DFT results

PBEsol run on Cd3MgTe5Zn (Cm, monoclinic), (001) in-plane biaxial strain of +1% finished: effective mass of electrons = 0.08 m_e
PBEsol run on O6Pb2SnTi (Pmm2, orthorhombic) finished: effective mass of electrons = 0.62 m_e
PBEsol run on paraelectric lithium niobate, 3 GPa finished: effective mass of electrons = 0.59 m_e
PBE run on GeS4Si (P2_1, monoclinic) finished: effective mass of electrons = 1.27 m_e
GLLB-SC run on CdF4Sn (R-3m, rhombohedral) finished: effective mass of electrons = 0.61 m_e
PBEsol run on GeTi3O8 (P312) finished: effective mass of electrons = 1.48 m_e
LDA run on AlO6Sc3 (Cm, monoclinic) finished: effective mass of electrons = 1.57 m_e
PBEsol run on C8Si7Sn (Cm, monoclinic), (001) in-plane biaxial strain of -1% finished: effective mass of electrons = 0.29 m_e
r2SCAN run on SnWO5 (Cm), +1.5% biaxial strain in the (001) plane finished: effective mass of electrons = 1.70 m_e
r2SCAN run on CdZn3S4 (P3m1), +1.2% uniaxial strain along [1-100] finished: effective mass of electrons = 0.19 m_e
LDA run on zinc germanium nitride (ZnGeN2) (P2_1/c, monoclinic), uniaxial strain ∥ [100]: -1% finished: effective mass of electrons = 0.22 m_e
rev-vdW-DF2 run on Mo3S8W (Pmm2, orthorhombic), +3% biaxial strain parallel to (010), zero out-of-plane strain finished: effective mass of electrons = 0.61 m_e
PBE+D3(BJ) run on Al2MgS2Se2 (R-3m, rhombohedral), (0001) in-plane biaxial strain of -2.4% finished: effective mass of electrons = 0.42 m_e
SCAN run on HgS2Zn (Cm, monoclinic), uniaxial strain ∥ [010]: -1.5% finished: effective mass of electrons = 0.10 m_e
PBE run on sodium hexafluoroarsenate (NaAsF6) (R-3, rhombohedral) finished: effective mass of electrons = 0.76 m_e
PBEsol run on Re2O4Cl5 (P1) (remark: doubtful) finished: effective mass of electrons = 3.83 m_e
PBEsol run on Ga5AlAs6 (Cm), +0.8% uniaxial strain along [001] finished: effective mass of electrons = 0.03 m_e
PBEsol run on HfSnS2Se2 (P3m1) finished: effective mass of electrons = 0.46 m_e
rev-vdW-DF2 run on GaScO3 (Cm), +5.4% shear strain between [001] and [010] finished: effective mass of electrons = 0.41 m_e
LDA run on F3ISn2 (Cmcm, orthorhombic), uniaxial strain ∥ [100]: +0.5% (remark: doubtful) finished: effective mass of electrons = 0.58 m_e
PBEsol run on AlGaIn2S6 (P-6m2, hexagonal), 1 GPa finished: effective mass of electrons = 0.10 m_e
PBE run on Cs4BaBr6 (R-3c), +3.6% uniaxial strain along [11-20] finished: effective mass of electrons = 0.39 m_e
LDA run on O2SrTeZr (P4/mmm, tetragonal) finished: effective mass of electrons = 0.27 m_e
TPSS run on O10Ta3V (Pm, monoclinic) (remark: doubtful) finished: effective mass of electrons = 1.50 m_e